| Compound | Case | Theory | Remark | Transition-state energy (relative to the separated reactants) [eV] | Activation barrier (from the adsorbed state) [eV] | Shift of the transition-state energy by the inhibitor (inhibited less uninhibited surface, each at its best site) [eV] | Reaction energy (from the separated reactants to the adsorbed products) [eV] | Reaction energy (from the separated reactants to the separated products) [eV] |
|---|---|---|---|---|---|---|---|---|
| methylated a-SiO2 slab modeling SiOCH, bearing 2.8 Si-CH3 groups and 1.4 OH groups per nm² | reaction O-H* + AlEt3 → O-AlEt2* + C2H6 (AlEt3 = triethylaluminium) at a full inhibitor layer of (dimethylamino)trimethylsilane (bound by SiMe3(NMe2) + H* → SiC3H9* + C2H7N; 0.7 per nm²), 1.45 nm² surface unit cell | ωB97M-V//r2SCAN+rVV10 | not checked against measurements; one patch of a glass that a learned potential made; the slab may have a lower form | 0.53 | 1.43 | 1.22 | -1.83 | -1.48 |